Simulation summary

1. CaMgS₂ (Cmcm, No. 63): PBEsol min. optical phonon freq. at Γ (imag. as negative) 83.47 cm⁻¹, ⟨ε_∞⟩ 4.987, long-wavelength index of refraction (isotropic average) 2.233
2. BaBeSbH (P3m1): RPA@r²SCAN ΔE_f -0.8 eV per atom
3. B6P2AsSb3 (P3m1), -1.6% biaxial strain in the (10-10) plane: r²SCAN+rVV10 strain energy 8.344 meV/atom, mean in-plane stress σ_∥ (positive = tensile) -5.654 GPa
4. PbZn₄Te₃Se₂ (C2/m, No. 12): PET-MAD-S 1.6 (machine-learned potential) (remark: without LO-TO splitting) ω_max(Γ) 175 cm⁻¹
5. Ga₅PAs₄ (I4̄m2, No. 119), at the lattice parameters of In₅PAs₄: r²SCAN ⟨d_NN⟩ 2.622 angstrom, Ga-site bond length averaged over the 4 nearest neighbours 2.628 angstrom
6. AsSeBr (R3m, No. 160): r²SCAN+D3(BJ) conduction-band effective mass 0.38 m_0
7. Ag₂Rh₃Zn (P4/mmm, No. 123), at the lattice parameters of Ag₂Cu₃Zn: v2-sregTM calculated E_g 0.0 eV
8. TiSiC2 (P-4m2): r²SCAN ΔE_f -0.3 eV per atom
9. V3Al (P4/mmm): MACE-MPA-0 (machine-learned potential) min. optical phonon freq. at Γ (imag. as negative) 141.1 cm⁻¹
10. RaCd₂Sb₂ (P3̄m1, No. 164): PET-MAD-S 1.6 (machine-learned potential) C44 9.70 GPa, Poisson's ratio (Voigt–Reuss–Hill average) 0.316, longitudinal sound velocity v_l (polycrystalline) 3.044 km/s, isotropic aggregate V_S 1.580 km/s, Debye temperature from elastic constants 162.2 K
11. Zr₂AuZn (I4/mmm, No. 139): LDA density of electronic states g(E) within roughly 0.2 eV on either side of the Fermi level 0.819 states/eV per atom, mean carrier speed at the Fermi energy 5.136 10⁵ m/s
12. ScSnTe (P4/nmm, No. 129), under 1 GPa pressure: LDA min. optical phonon freq. at Γ (imag. as negative) 41.54 cm⁻¹
13. PtCuAl₂ (I4/mmm, No. 139): PET-OMat-S (machine-learned potential) (remark: doubtful: it relaxed to a cell whose proportions differ from the given one's by over 8%) incompressibility 157 GPa
14. PdInBi (P63mc): PET-OMat-S (machine-learned potential) C44 17.77 GPa, Poisson's ratio (Voigt–Reuss–Hill average) 0.366, longitudinal sound velocity v_l (polycrystalline) 2.885 km/s, isotropic aggregate V_S 1.327 km/s, Debye temperature from elastic constants 151.7 K
15. GeSiC₂ (P4̄m2, No. 115), under 4 GPa pressure: r²SCAN (remark: without LO-TO splitting) ω_max(Γ) 813 cm⁻¹
16. Cu₃Al₅ (Pmm2, No. 25): PBEsol lattice parameter along the a axis 3.764 angstrom, b lattice parameter 5.565 angstrom, cell parameter along the c axis 5.328 angstrom, theoretical density 4.844 g/cm³, ⟨d_NN⟩ 2.592 angstrom
17. CsTlO2 (R-3m), -0.75% biaxial strain in the (0001) plane: mTASK calculated min. direct gap 2.118 eV
18. Zr₂NbN (P6₃/mmc, No. 194): HSE06 ΔE_f -0.8 eV per atom
19. Ge₂Bi₂O₅ (P3̄m1, No. 164): r²SCAN density of electronic states g(E) within roughly 0.2 eV on either side of the Fermi level 0.103 states/eV per atom
20. Cs₂SrCaI₆ (Fm3̄m, No. 225): PBEsol ΔE_f -1.8 eV per atom
21. Al₂TeSe (P6̄m2, No. 187): HSE06+D3 min. optical phonon freq. at Γ (imag. as negative) 13.84 cm⁻¹
22. LuTi₂Co₃ (P4/mmm, No. 123): r²SCAN+rVV10 magnetization M 0.4 μB per atom
23. LuNiGa (P-6m2), on the lattice of LaNiGa: optB86b-vdW density of electronic states g(E) within roughly 0.2 eV on either side of the Fermi level 0.793 states/eV per atom, mean carrier speed at the Fermi energy 5.030 10⁵ m/s, highest spin magnetic moment among all atomic sites 0.000 μ_B
24. D022 tantalum trialuminide (I4/mmm, No. 139), (100) in-plane biaxial strain of -1%: r²SCAN cell parameter along the c axis 8.420 angstrom, theoretical density 7.051 g/cm³, ⟨d_NN⟩ 2.707 angstrom, minimum first-shell coordination distance d_min of Al 2.707 angstrom, longest Al–neighbour distance in the first coordination sphere 2.856 angstrom, (100) out-of-plane strain 0.589 % [measured: unstrained TaAl3 (DO22, I4/mmm): a = 3.84, c = 8.56 Å; unstrained TaAl3 (I4/mmm): density 7.02 g/cm³ (298 K)]
25. Pb₃Zn₂SeSTe₃ (Cm, No. 8): HSE06 ΔE_f -0.5 eV per atom
26. TiNbCu₄Al₂ (Pmm2, No. 25): LAK (remark: doubtful: it includes the strain energy of another functional's geometry) ΔE_f -0.1 eV per atom
27. Zr₄FeNi (I422, No. 97): HISS atomic volume 19 Å³/atom
28. CdNiC₂O₆ (R3̄, No. 148), (0001) in-plane biaxial strain of -1%: r²SCAN+rVV10 magnetization M 0.2 μB per atom
29. Ti3Ir2PdGaAl2 (Amm2): PBEsol (remark: without LO-TO splitting) ω_max(Γ) 367 cm⁻¹
30. LaNiIn2Si (Imm2), on the lattice of LaPdIn2Si: PBEsol+DMFT largest paramagnetic-state d-shell local moment at long times 0.039 μ_B, maximum equal-time d-shell moment 0.975 μ_B, quasiparticle mass renormalisation 1.140
31. MoAu (Pmmn, No. 59), at the lattice parameters of TaAu: PBEsol density of electronic states g(E) within roughly 0.2 eV on either side of the Fermi level 0.817 states/eV per atom
32. Cu7Si (Fm-3m), -0.5% uniaxial strain along [110]: PBEsol+D3(BJ) density of electronic states g(E) within roughly 0.2 eV on either side of the Fermi level 0.273 states/eV per atom